Task: estimate the r2SCAN result for an O atom (bonded to 2 In, 1 Ga and 1 Zn; 3.18 Å from the defect) at an O vacancy (charge +2; the missing O was bonded to 1 In, 1 Ga and 1 Zn; nearest metals In at 2.1 Å, Ga at 2.3 Å, Zn at 2.4 Å, In at 3.0 Å and In at 3.4 Å) in amorphous form of InGaZnO<sub>4</sub> (remark: such values missed their lab check; a learned potential made the glass).
Answer: C_Q(¹⁷O) -2.75 MHz and η (EFG) 0.88